Calculated properties

HSEsol predicts that Ru₂IrCo (space group P6̄m2, #187) has a theoretical energy band gap of 0.00 eV.

HISS+SOC gives ZrS₂I₂ (space group C2/m, #12) a theoretical energy band gap of 2.42 eV.

HSE06 hybrid DFT predicts that the (0 1 0) face of Sc₃Ir₂Co (space group Cmmm, #65) (6.7 Å film) has a theoretical energy band gap of 0.00 eV.

HISS predicts that the (0 1 0) face of double perovskite MgLa₂IrO₆ (5.6 Å film) has a theoretical energy band gap of 2.48 eV.

HSE06 hybrid DFT predicts that HfGe2BiO8 (space group I-4m2) has a theoretical energy band gap of 0.00 eV.

r2SCAN meta-GGA predicts that the (100) surface of PdAu2In (space group I-4m2) (6.2 Å film) has a theoretical energy band gap of 0.00 eV.

optB88-vdW predicts that BaMgAu2Zn2 (space group P-3m1) has a theoretical energy band gap of 0.00 eV.

HSE06 hybrid DFT gives a (010)-cut slab of Fe₅Ni (about 15 Å thick ({110} on the underlying cubic axes)) (remark: not the ground state) a theoretical energy band gap of 0.00 eV.

rev-vdW-DF2 gives SnHgSe₂ (space group R3m, #160) a theoretical energy band gap of 0.17 eV.

HSE06 hybrid DFT gives the (001) surface of ZrIr2Si (space group Cmcm) (10.3 Å film) a theoretical energy band gap of 0.00 eV.

r2SCAN meta-GGA gives the (0 0 1) face of Ti₂Ni₃ (space group Cmcm, #63) (8.5 Å film) a theoretical energy band gap of 0.00 eV.

SOGGA predicts that Hf₂ZrCu₅ (space group I4/mmm, #139) has a theoretical energy band gap of 0.00 eV.

HISS+SOC gives the (0 1 0) face of In₃As₂Sb (space group Cmc2₁, #36) (11.4 Å film) a theoretical energy band gap of 1.23 eV.

PBEsol+DMFT predicts that the (1 0 0) face of FeRh₂Co (space group I4̄m2, #119) (3.6 Å film) has a theoretical energy band gap of 0.00 eV.

HSE06+D3 predicts that ordered As₂Te₁.₅S₁.₅ (space group Cm, #8) has a theoretical energy band gap of 1.19 eV.

DFT (PBEsol) gives Hf₂Pt₂AlSb (space group I4̄2d, #122) a theoretical energy band gap of 1.02 eV.

HSE06 hybrid DFT gives the (001) surface of Bi2O2S (space group Pnnm) (9.5 Å film) a theoretical energy band gap of 1.28 eV.

HSE12s gives the (0 1 0) face of Cs₂TlAs (space group P2₁/m, #11) (7.5 Å film) a theoretical energy band gap of 0.83 eV.

HSE06 hybrid DFT gives the (0001) face of Mg₄Zn₃ (space group P6₃/m, #176) (11.5 Å film) a theoretical energy band gap of 0.00 eV.

HISS predicts that the (0 0 1) face of MnPt₆Ni₅ (space group P2/m, #10) (6.5 Å film) has a theoretical energy band gap of 0.00 eV.

DFT-LDA predicts that the (0 0 1) face of ordered InGa₀.₅Al₀.₅Se₃ (space group C2/c, #15) (5.3 Å film) has a theoretical energy band gap of 1.29 eV.

HSE06 hybrid DFT predicts that Y₄Bi₂AsTe (space group P2/m, #10) has a theoretical energy band gap of 0.00 eV.

HSE06 hybrid DFT predicts that a (100)-cut slab of Zr₂PdH₂ (about 8 Å thick, with F for the outermost H) has a theoretical energy band gap of 0.00 eV.

r2SCAN meta-GGA gives the (1 0 0) face of Ni₃Fe (space group P4/nmm, #129) (6.1 Å film) a theoretical energy band gap of 0.00 eV.